{"compound": "clean (100) surface of germanium with p(2×2) ordering of buckled dimers", "system": "Si atom (bonded to 3 H and N; one of 3 alike) of intact adsorbed trisilylamine, surface coverage 0.78 nm⁻²", "method": "PBEsol ΔSCF on r2SCAN+rVV10 geometries", "remark": "its lab check passed, but had no case like this; at best metastable, as a reacted form is lower", "Si 2p3/2 BE (vs. E_vac of the adsorbate-free surface, one-point calibration to experiment) [eV]": 106.27}
{"compound": "fully CH3-functionalized Si(111), one CH3 per top-layer atom", "system": "surface Si atom (bonded to C and 2 Si, and to O of the adsorbate; 1.6 Å below the adsorbate-free surface's top heavy atom) beside reacted RuO4 (split into HORu (with H from the slab, on C) and 3 × O (on Si)), surface coverage 0.87 nm⁻²", "method": "HSE06 ΔSCF on r2SCAN+rVV10 geometries", "remark": "its lab check passed, but had no case like this; other products may be lower", "Si 2p3/2 BE (vs. E_vac of the adsorbate-free surface, one-point calibration to experiment) [eV]": 104.23, "silicon 2p3/2 core-electron binding energy shift (ΔCEBE) from the same level in the substrate [eV]": 1.08}
{"compound": "NH2/NH-terminated β-Si3N4(0001) with 6.0 NH2 nm⁻² and 6.0 NH nm⁻²", "system": "Si atom (in C4H13N2Si; bonded to H and 2 N, and to N of the surface) of the adsorbed product of the step N-SiH2(NEt2)* + NH2 → N-SiH(NH2)(NEt2)* + H (earlier: SiH2(NEt2)2 binds at N-H and loses NEt2 as HNEt2), surface coverage 0.67 nm⁻²", "method": "r2SCAN ΔSCF on r2SCAN+rVV10 geometries", "remark": "its lab check passed, but had no case like this; the product may have lower forms", "Si 2p3/2 BE (vs. E_vac of the adsorbate-free surface, one-point calibration to experiment) [eV]": 105.11, "silicon 2p3/2 core-electron binding energy shift (ΔCEBE) from the same level in the substrate [eV]": 0.44, "Si 2p3/2 BE shift from the substrate line (initial-state part only) [eV]": -0.05, "final-state (screening) contribution to the Si 2p3/2 binding energy shift from the substrate line [eV]": 0.49}
{"compound": "(100)-oriented Si0.5Ge0.5 with a bare surface (tilted dimers, p(2×2) superstructure)", "system": "surface Si atom (bonded to 2 Si and Ge, and to C of the adsorbate; 0.4 Å below the adsorbate-free surface's top heavy atom) beside reacted Pt(MeCp)Me3 (split into C8H13Pt (on Ge and Si) and CH3 (on Si)), surface coverage 0.82 nm⁻²", "method": "PBEsol ΔSCF on r2SCAN+rVV10 geometries", "remark": "its lab check passed, but had no case like this; one random arrangement of the alloy; other products may be lower", "Si 2p3/2 BE (vs. E_vac of the adsorbate-free surface, one-point calibration to experiment) [eV]": 104.14, "silicon 2p3/2 core-electron binding energy shift (ΔCEBE) from the same level in the substrate [eV]": -0.15}
{"compound": "clean TiN(100)", "system": "Si atom (in SiH3; bonded to 3 H, and to 2 Ti of the surface) of the adsorbed product of the step SiH4 → SiH3* + H*, surface coverage 0.86 nm⁻²", "method": "r2SCAN ΔSCF on r2SCAN+rVV10 geometries", "remark": "its lab check passed, but had no case like this; the program warned about the relaxation's electronic state; the product may have lower forms", "BE(Si 2p3/2) relative to the Fermi edge with single-line experimental calibration [eV]": 99.69}
{"compound": "clean C54 TiSi2(001) surface", "system": "surface Si atom (bonded to Si and 4 Ti, and to Mo of the adsorbate; level with the adsorbate-free surface's top heavy atom; one of 2 alike) beside reacted MoCl5 (split into Cl3Mo (on Si and Ti) and 2 × Cl (on Ti)), surface coverage 0.64 nm⁻²", "method": "PBEsol ΔSCF on r2SCAN+rVV10 geometries", "remark": "its lab check passed, but had no case like this; the thin slab distorts; the surface is metastable, as it has a lower form; may be in another magnetic state; other products may be lower", "BE(Si 2p3/2) relative to the Fermi edge with single-line experimental calibration [eV]": 99.11, "silicon 2p3/2 core-electron binding energy shift (ΔCEBE) from the same level in the substrate [eV]": -0.05}
{"compound": "p(2×2)-O/Ir(111) (0.25 ML, fcc hollow)", "system": "Si atom (bonded to 3 H and Cl) of intact adsorbed SiH3Cl, surface coverage 0.98 nm⁻²", "method": "PBEsol ΔSCF on r2SCAN+rVV10 geometries", "remark": "its lab check passed, but had no case like this; at best metastable, as a reacted form is lower", "BE(Si 2p3/2) relative to the Fermi edge with single-line experimental calibration [eV]": 101.03}
{"compound": "clean GaN(10-10)", "system": "Si atom (bonded to 3 C and Cl) of intact adsorbed SiMe3Cl, surface coverage 1.01 nm⁻²", "method": "r2SCAN ΔSCF on r2SCAN+rVV10 geometries", "remark": "its lab check passed, but had no case like this; at best metastable, as a reacted form is lower", "Si 2p3/2 BE (vs. E_vac of the adsorbate-free surface, one-point calibration to experiment) [eV]": 106.79}
{"compound": "hydroxylated m-HfO2(-111) slab with 2.3 singly coordinated and 2.3 bridge-bonded OH groups per nm² of surface", "system": "Si atom (bonded to 4 Br, and to 2 O of the surface) of intact adsorbed SiBr4, surface coverage 0.76 nm⁻²", "method": "HSE06 ΔSCF on r2SCAN+rVV10 geometries", "remark": "its lab check passed, but had no case like this; partly dissociated, with a bond stretched by over 18%; at best metastable, as a reacted form is lower", "Si 2p3/2 BE (vs. E_vac of the adsorbate-free surface, one-point calibration to experiment) [eV]": 108.00}
{"compound": "clean (111) surface of platinum", "system": "Si atom (in SiH; bonded to H, and to 3 Pt of the surface; one of 2 alike) of reacted Si2H6 (split into 2 × SiH (on Pt) and 4 × H (on Pt)), surface coverage 0.94 nm⁻²", "method": "PBEsol ΔSCF on r2SCAN+rVV10 geometries", "remark": "its lab check passed, but had no case like this; other products may be lower", "BE(Si 2p3/2) relative to the Fermi edge with single-line experimental calibration [eV]": 99.80}
{"compound": "a-Al2O3 with OH coverage of 7.2 nm⁻²", "system": "Si atom (in Cl5Si2; bonded to 2 Cl and Si, and to O of the surface) of the adsorbed product of the step O-H* + Si2Cl6 → O-Si(SiCl3)Cl2* + HCl (SiCl3 = trichlorosilyl), surface coverage 0.90 nm⁻²", "method": "HSE06 ΔSCF on r2SCAN+rVV10 geometries", "remark": "its lab check passed, but had no case like this; one small patch, and a learned potential made the glass; the surface is metastable, as it has a lower form; the product may have lower forms", "Si 2p3/2 BE (vs. E_vac of the adsorbate-free surface, one-point calibration to experiment) [eV]": 107.46}
{"compound": "surface of dried amorphous SiO2, with exposed Si atoms under strain and 1.4 free OH per square nanometre", "system": "surface Si atom (bonded to 4 O, and to Cl of the adsorbate; 1.4 Å below the adsorbate-free surface's top heavy atom) beside intact adsorbed HfCp2Cl2, surface coverage 0.69 nm⁻²", "method": "r2SCAN ΔSCF on r2SCAN+rVV10 geometries", "remark": "its lab check passed, but had no case like this; one small patch, and a learned potential made the glass; the surface is metastable, as it has a lower form", "Si 2p3/2 BE (vs. E_vac of the adsorbate-free surface, one-point calibration to experiment) [eV]": 109.53, "silicon 2p3/2 core-electron binding energy shift (ΔCEBE) from the same level in the substrate [eV]": 0.72, "Si 2p3/2 BE shift from the substrate line (initial-state part only) [eV]": 1.25, "final-state (screening) contribution to the Si 2p3/2 binding energy shift from the substrate line [eV]": -0.53}
{"compound": "clean NiSi(010) (Pnma setting, b the shortest axis)", "system": "Si atom (bonded to 4 I, and to Si of the surface) of intact adsorbed SiI4, surface coverage 0.89 nm⁻²", "method": "RPBE ΔSCF on r2SCAN+rVV10 geometries", "remark": "its lab check passed, but had no case like this; the thin slab distorts; the surface is metastable, as it has a lower form; partly dissociated, with a bond stretched by over 18%; at best metastable, as a reacted form is lower", "BE(Si 2p3/2) relative to the Fermi edge with single-line experimental calibration [eV]": 100.74, "silicon 2p3/2 core-electron binding energy shift (ΔCEBE) from the same level in the substrate [eV]": 1.06}
{"compound": "clean (111) surface of copper", "system": "Si atom (bonded to 2 F, and to 3 Cu of the surface) of intact adsorbed SiF2, surface coverage 1.14 nm⁻²", "method": "r2SCAN ΔSCF on r2SCAN+rVV10 geometries", "remark": "its lab check passed, but had no case like this", "BE(Si 2p3/2) relative to the Fermi edge with single-line experimental calibration [eV]": 100.87}
{"compound": "Ru(0001) surface with a monolayer of hydrogen adsorbed at fcc hollow sites", "system": "Si atom (in a molecule with no bond to the surface; bonded to N and 3 C) of intact adsorbed SiMe3(NEt2), surface coverage 0.99 nm⁻²", "method": "RPBE ΔSCF on r2SCAN+rVV10 geometries", "remark": "its lab check passed, but had no case like this; at best metastable, as a reacted form is lower; the hole is probably overscreened in this small cell", "BE(Si 2p3/2) relative to the Fermi edge with single-line experimental calibration [eV]": 100.17}